First-principles data

rock-salt lead(II) selenide (space group Fm-3m, cubic), relaxed from the rocksalt structure by r2SCAN+rVV10 -> mass per unit volume 8.210 g cm⁻³, avg. NN distance rNN 3.070 Å, a-axis lattice constant 6.140 Å, smallest separation between any lead atom and another atom 3.070 Å; vs observed: density 8.3 g/cm³, a = 6.124 Å (cubic, 299 K)
O6Sm2VZn (space group P4/mmm, tetragonal) by PBEsol -> mass per unit volume 7.508 g cm⁻³, avg. NN distance rNN 2.020 Å, a-axis lattice constant 3.814 Å, cell parameter along the c axis 7.801 Å, mean Sm-site bond distance (CN = 12) 2.725 Å
SnTe4W (space group P3m1, trigonal) by r2SCAN+rVV10 -> mass per unit volume 7.609 g cm⁻³, avg. NN distance rNN 2.839 Å, a-axis lattice constant 3.864 Å, cell parameter along the c axis 13.72 Å, mean W-site bond distance (CN = 6) 2.780 Å
ordered Sn0.25Si0.75O2 (space group C2/m, monoclinic), Cm ordering by r2SCAN -> mass per unit volume 5.191 g cm⁻³, avg. NN distance rNN 1.800 Å, a-axis lattice constant 8.612 Å, lattice parameter b 5.654 Å, cell parameter along the c axis 9.583 Å, conventional unit cell angle β 114.8 °
luzonite-type In0.75Ga0.25As (space group P-43m, cubic) by LDA -> mass per unit volume 5.678 g cm⁻³, avg. NN distance rNN 2.516 Å, a-axis lattice constant 5.932 Å, mean As-site bond distance (CN = 4) 2.570 Å
TaSbO5 (space group P2/m) by PBEsol -> mass per unit volume 6.653 g cm⁻³, avg. NN distance rNN 1.929 Å, a-axis lattice constant 3.851 Å, lattice parameter b 3.813 Å, cell parameter along the c axis 13.03 Å, conventional unit cell angle β 93.16 °
ordered Zn0.8Hg0.2Te (space group Imm2, orthorhombic) by PBE -> mass per unit volume 5.923 g cm⁻³, avg. NN distance rNN 2.693 Å, a-axis lattice constant 4.437 Å, lattice parameter b 22.18 Å, cell parameter along the c axis 6.269 Å, mean Zn-site bond distance (CN = 4) 2.685 Å
AlInN2 (space group Cm) by PBE -> mass per unit volume 5.362 g cm⁻³, avg. NN distance rNN 1.974 Å, a-axis lattice constant 12.23 Å, lattice parameter b 3.334 Å, cell parameter along the c axis 5.827 Å, conventional unit cell angle β 117.7 °